{"formula": "gas-phase dissociative ionization e⁻ + V(iPr)Cl3 → V(iPr)Cl2⁺ + Cl + 2 e⁻", "xc": "B2GP-PLYP-D3(BJ)//ωB97X-D3(BJ)", "remark": "not checked against measurements; spin-contaminated", "thermochemical reaction threshold ΔE(0 K) [eV]": 11.38}
{"formula": "dissociation of adsorbed SiHCl₂ into adsorbed SiCl₂ and H on Ir(111)", "xc": "harmonic transition-state theory on RPBE//rev-vdW-DF2", "remark": "the saddle is mainly another motion than the bond's breaking", "base-10 logarithm of the forward reaction rate constant in s⁻¹ at 200 °C": 11.7, "base-10 logarithm of the forward reaction rate constant in s⁻¹ at 300 °C": 11.8, "base-10 logarithm of the forward reaction rate constant in s⁻¹ at 400 °C": 11.8, "base-10 logarithm of the per-site reverse rate constant in s⁻¹ at 300 °C and unit coverages": 3.7}
{"formula": "amorphous In-Ga-Zn oxide (In:Ga:Zn = 2:1:3)", "case": "O atom (of a hydroxyl; neighbours Zn at 1.89 Å (which has 4 O), Zn at 2.04 Å (5 O), In at 2.30 Å (6 O); H at 0.970 Å; 0.97 Å from the defect) at interstitial H (charge +1; as a hydroxyl; nearest metals Zn at 2.3 Å, Zn at 2.4 Å, Ga at 2.5 Å, In at 2.9 Å and In at 2.9 Å)", "xc": "r²SCAN", "remark": "such values missed their lab check; a learned potential made the glass", "¹⁷O NMR quadrupolar coupling parameter C_Q [MHz]": -6.22, "quadrupolar asymmetry": 0.39}
{"formula": "the gas-phase reaction GaCl2(NiPr2) → GaCl2(NHiPr) + propene", "xc": "transition-state theory on PBE0-D3(BJ)", "remark": "not checked against measurements", "log10 of the first-order rate coefficient at the high-pressure limit, in s⁻¹, at 200 °C": -17.5, "log10 of the first-order rate coefficient at the high-pressure limit, in s⁻¹, at 300 °C": -12.1, "log10 of the first-order rate coefficient at the high-pressure limit, in s⁻¹, at 400 °C": -8.2}
{"formula": "gas-phase protolysis MoO2Br2 + HN(CH3)2 → MoO2(N(CH3)2)Br + HBr", "xc": "PW6B95-D3(BJ)//ωB97X-D3(BJ)", "remark": "the same calculation in ωB97M-V missed its lab check on transition metals' reaction enthalpies", "enthalpy change of the reaction at 298 K [kJ/mol]": 15.6}
{"formula": "perovskite-type NaTaO₃", "case": "(001) film at +3% biaxial strain, space group Cc, pseudocubic axes a ≤ b, single domain at 0 K and fixed strain", "xc": "PBEsol", "remark": "the same calculation in r2SCAN+rVV10 missed its lab check; the cell is polar, so this may be a frozen ferroelectric's response; the soft mode is very sensitive to the pseudopotentials", "large-signal out-of-plane permittivity over ±1 MV/cm": 59.4, "induced polarization along the film normal at E = 1 MV/cm (stiffer bias polarity) [μC cm⁻²]": 5.08, "dielectric energy storage density under 1 MV/cm perpendicular to the film for the stiffer field sign [J/cm³]": 2.47}
{"formula": "Σ9 (111)/(-1-15)[1-10] asymmetric tilt grain boundary in rock-salt ZrN", "xc": "r²SCAN", "remark": "not checked against measurements", "excess energy of the grain boundary per unit area [J m⁻²]": 2.184, "interfacial excess volume per unit area [Å]": 0.83}
{"formula": "4H-SiC(112̄0) with all other sites capped by H", "case": "reaction SiHCl3(g) → SiHCl2* + Cl* (dissociative adsorption; SiHCl2 goes to the C atom and Cl to the Si atom) at two bonded surface atoms (bare Si and bare C), 1.07 nm² cell", "xc": "r2SCAN+rVV10", "Si-C bond length of the newly formed bond in the product [Å]": 1.93, "Cl-Si bond length of the newly formed bond in the product [Å]": 2.09}
{"formula": "CH3C(C)NH adsorbed on Rh(111)", "xc": "rev-vdW-DF2", "net Bader charge of the adsorbate [e]": -0.34, "adsorption-induced work function shift Δφ for a surface area of 1.01 nm² per adsorbate [eV]": -1.10, "highest adsorbate normal-mode frequency (harmonic approximation) [1/cm]": 3395}
{"formula": "Se(SiMe3)2 adsorbed on bare Cu(111)", "case": "coverage 0.67 per nm², intact", "xc": "rev-vdW-DF2", "remark": "at best metastable, as a reacted form is lower in r2SCAN+rVV10", "minimum Se-Cu distance between adsorbate Se and surface Cu [Å]": 2.62}
{"formula": "gas-phase ion-pair formation e⁻ + BMe2(O2CH) → BMe(O2CH)⁺ + CH3⁻ + e⁻", "xc": "ωB97M-V//ωB97X-D3(BJ)", "remark": "not checked against measurements", "thermochemical reaction threshold ΔE(0 K) [eV]": 10.47}
{"formula": "H interstitial in an amorphous In-Zn mixed oxide (In:Zn = 1:1 by moles of metal)", "case": "mean over sites", "xc": "HSE06 (relaxed in HSE06) + transition-state theory with r2SCAN prefactors", "remark": "a learned potential made the glass; not checked against measurements; only 6 of 28 sites gave a value; in r2SCAN it would probably ionise first at some sites; a larger cell would probably lower r2SCAN's barrier at most sites", "base-10 logarithm of the transition-state-theory rate (per second) for metal-bound H to hydroxyl conversion over the lowest barrier, q = -1, 100 °C": 2.2, "base-10 logarithm of the transition-state-theory rate (per second) for metal-bound H to hydroxyl conversion over the lowest barrier, q = -1, 250 °C": 5.3, "base-10 logarithm of the transition-state-theory rate (per second) for metal-bound H to hydroxyl conversion over the lowest barrier, q = -1, 400 °C": 7.0}
{"formula": "gas-phase DEA reaction TaClBr₂ + e⁻ → TaBr₂ + Cl⁻", "xc": "B2GP-PLYP-D3(BJ)//ωB97X-D3(BJ)", "remark": "not checked against measurements; a ground state's spin is unsure", "thermochemical reaction threshold ΔE(0 K) [eV]": 1.26}
{"formula": "melt-quenched amorphous InGaZnO₄ (quench rate 3 K/ps)", "case": "O atom (of those within 4 Å) whose 1s level changes most at an O vacancy (charge 0)", "xc": "LAK with a full core hole on r2SCAN geometries", "remark": "such values missed their lab check; a learned potential made the glass; some sites include a lasting rearrangement of the glass", "centre of gravity of the oxygen K-edge absorption spectrum over 528–548 eV, with 1 eV broadening and calibration to the measured peak of ZnO, averaged across 16 sites [eV]": 538.51, "center of gravity of the O K-edge absorption spectrum between 528 and 548 eV (broadened by 1 eV, calibrated against the measured peak of ZnO, lowest of 16 sites) [eV]": 537.94, "centre of gravity of the oxygen K-edge X-ray absorption from 528 to 548 eV, with 1 eV broadening and the energy scale set by the measured ZnO peak, largest of 16 site values [eV]": 539.07, "1-standard-deviation spread in the center of gravity of the O K-edge absorption spectrum over 16 sites [eV]": 0.31, "centroid of the O K-edge X-ray absorption spectrum from 528 to 548 eV, broadened by 1 eV, aligned to the experimental peak of ZnO and averaged over the 3 O sites coordinated by 2 Ga and 2 Zn [eV]": 538.34, "centre of gravity of the oxygen K-edge absorption spectrum over 528–548 eV, with 1 eV broadening and calibration to the measured peak of ZnO, averaged across the 5 sites with 1 In, 1 Ga and 1 Zn as bonded neighbours [eV]": 538.64}
{"formula": "(CH₃)₃CN on Mo(111)", "xc": "rev-vdW-DF2", "remark": "this method missed its lab check", "energy of formation from CH₄(g), NH₃(g) and H₂(g) [eV]": 1.40}
{"formula": "rutile O₂Sn", "sg": "P4₂/mnm", "case": "arsenic at the tin position (As_Sn)", "xc": "HSE06", "nearest-neighbour As–O distance, charge state +1 [Å]": 1.88, "displacement of As from the lattice site in charge state +1 [Å]": 0.00}
{"formula": "AlN(0001) with 75% of the surface Al atoms terminated by NH₂ and 25% by NH₃, after replacement of 3.0 NH₂/nm² with F", "case": "1.00 nm² cell", "xc": "r2SCAN+rVV10", "remark": "the polar slab has an unscreened field", "modification-induced vacuum level shift, measured against the potential deep inside the slab [eV]": 0.50}
{"formula": "amorphous ternary oxide containing indium and zinc in a mole ratio of 1 to 2", "case": "In atom (with a share of the trapped electrons; neighbours O at 2.24, 2.32, 2.48 and 2.54 Å; H at 2.06 Å; nearest metal In at 2.82 Å; 2.06 Å from the defect) at an O vacancy holding one H (charge -1; as H on metal; the missing O was bonded to 1 In and 2 Zn; nearest metals Zn at 1.8 Å, Zn at 2.0 Å, In at 2.2 Å, In at 3.2 Å and Zn at 3.3 Å)", "xc": "LAK ΔSCF on r2SCAN geometries", "remark": "not checked against measurements; a learned potential made the glass; it may ionize in a larger cell; metals trap two of the electrons, and in HSE06 such forms are almost never as stable as charge +1; without the cell's charged background, about 0.2 eV higher per unit of positive charge", "ΔE_B(In 3d) with respect to the pristine-film In average [eV]": -0.03}
{"formula": "the reaction SiClI* → SiCl* + I* on Si-terminated C54-TiSi2(111)", "xc": "RPBE//rev-vdW-DF2", "remark": "not checked against measurements", "ΔE of reaction with adsorbates at infinite separation [eV]": -0.03}
{"formula": "shorted metal-ferroelectric-metal structure of Pca2_1 ZrO₂(001) with O-terminated RuO₂(100) as top and bottom electrodes", "case": "8 cation planes thick, rutile RuO2 strained to fit the film, abrupt single-domain model, polarization counted from cubic fluorite, polarity named as it started, at the interface that the polarization points toward", "xc": "r2SCAN+rVV10", "remark": "not checked against measurements; the film's middle turned into the tetragonal phase; an electrode reconstructed; the film reconstructed here", "areal density of Zr(film)–Ru(electrode) contacts [per nm²]": 13.8, "smallest interatomic separation between film-side Zr and electrode-side Ru [Å]": 2.71, "average contact length d_avg from zirconium in the film to ruthenium in the electrode [Å]": 3.27}
{"formula": "gaseous IrCp(CNMe)", "case": "name: (cyclopentadienyl)(methyl isocyanide)iridium", "xc": "r2SCAN-D4//ωB97X-D3(BJ)", "remark": "a ground state's spin is unsure", "S–T gap E_singlet − E_triplet (without ZPVE) [eV]": 0.10}
{"formula": "wurtzite ZnO with Ca on 25% of the cation sites", "case": "(0001) film at -1% biaxial strain, one quasi-random Zn36Ca12O48 cell, single domain", "xc": "PBEsol", "remark": "not checked against measurements", "piezoelectric coefficient e33 [C/m2]": 1.48, "piezoelectric coefficient e31 [C/m2]": -0.65, "piezoelectric coefficient e15 [C/m2]": -0.47, "piezoelectric stress constant e31,f of a clamped thin film [C/m2]": -1.63}
{"formula": "gas-phase reaction MoFCl4 → MoFCl3 + Cl", "xc": "a collision-limit estimate on ωB97M-V//PBE0-D3(BJ)", "remark": "not checked against measurements", "upper bound on log10(k∞/s⁻¹) at 200 °C": -3.7, "upper bound on log10(k∞/s⁻¹) at 300 °C": -0.1, "upper bound on log10(k∞/s⁻¹) at 400 °C": 2.4}
{"formula": "gaseous ZnEt(vinyl)", "case": "name: ethyl(vinyl)zinc", "xc": "ωB97M-V//ωB97X-D3(BJ)", "C 2p contribution to the orbital from which the electron is removed in vertical ionisation [%]": 75, "H 1s contribution to the orbital from which the electron is removed in vertical ionisation [%]": 13, "C 2s contribution to the orbital from which the electron is removed in vertical ionisation [%]": 7, "ionized-orbital character not attributable to occupied free-atom shells (vertical ionization) [%]": 5, "root-mean-square orbital radius r_rms of the electron removed by vertical ionization [Å]": 2.2}
{"formula": "zinc-blende BP", "sg": "F4̄3m", "case": "germanium at the boron position (Ge_B), charge +1, no free-carrier scattering, 1e20 defects/cm³, 300 K, relaxation-time approximation", "xc": "HSE06 (partly with r2SCAN force constants) + T-matrix and Boltzmann transport", "remark": "the same calculation in r2SCAN missed its lab check on dopants that give free carriers; from a small supercell, whose images affect the defect strongly", "frequency below which phonons carry 50% of the heat [THz]": 3.4, "phonon MFP at 50% thermal conductivity accumulation [nm]": 390}
{"formula": "gaseous SnHMe", "case": "name: hydrido(methyl)tin", "xc": "binary-encounter-Bethe (BEB) theory on Hartree-Fock orbitals with an ωB97M-V threshold", "remark": "not checked against measurements", "k_ion (Maxwellian electrons, k_BT = 2 eV) [m³/s]": 6.4e-16, "k_ion (Maxwellian electrons, k_BT = 3 eV) [m³/s]": 3.8e-15, "k_ion (Maxwellian electrons, k_BT = 5 eV) [m³/s]": 1.8e-14, "k_ion (Maxwellian electrons, k_BT = 10 eV) [m³/s]": 7.5e-14}
{"formula": "electron-induced loss of a singly charged chlorine cation from gas-phase CCl₂I₂ leaving neutral CClI₂ and 2 free electrons", "xc": "r2SCAN-D4//ωB97X-D3(BJ)", "thermochemical reaction threshold ΔE(0 K) [eV]": 15.66}
{"formula": "bare Si0.5Ge0.5(100), with buckled dimers (p(2×2))", "case": "recoil ejection of Si from the surface, kick 25° from the outward normal at a random open azimuth to the Si atom, which has 3 Si-Ge bonds to the surface and lies 0.88 Å below the highest atom, 1.22 nm² cell at 0 K", "xc": "r²SCAN", "mean length of its Si-Ge bonds to the surface (before the kick) [Å]": 2.39}
{"formula": "gas-phase reaction Al(dmae)3 → Al(dmae)2 + dmae", "case": "dmae: 2-dimethylaminoethoxo", "xc": "r2SCAN-D4//PBE0-D3(BJ)", "remark": "not checked against measurements", "BDE_298 [kJ/mol]": 461.5}
{"formula": "MoSi₂(110) surface step CH₃NCH₂(a) → CH₃NCH(a) + H(a) (tetragonal phase, Mo/Si-terminated)", "xc": "r2SCAN+rVV10//rev-vdW-DF2", "remark": "not checked against measurements", "ΔE of reaction with adsorbates at infinite separation [eV]": -0.01}
{"formula": "the Rh adatom on Al-terminated CsCl-type RhAl(210)", "case": "ideal cut, lowest-energy termination", "xc": "r²SCAN", "remark": "this method missed its lab check on pure metals' adatoms; a lower path may exist; uses lower magnetic states in which it wasn't relaxed", "energy barrier to migration at right angles to [001] [eV]": 2.51, "E_a of diffusion ⊥ [001], formation energy included, stoichiometric crystal at 300 °C [eV]": 3.14}
{"formula": "cyclo[CH(SiH₃)CHCHCHCH] ring adsorbed on Si-terminated PtSi(011) (b < a < c setting)", "xc": "detailed balance with unit sticking on rev-vdW-DF2", "remark": "this method missed its lab check on binding energies", "log10 k_des (s⁻¹) at 200 °C": -2.3, "log10 k_des (s⁻¹) at 300 °C": 1.3, "log10 k_des (s⁻¹) at 400 °C": 3.8}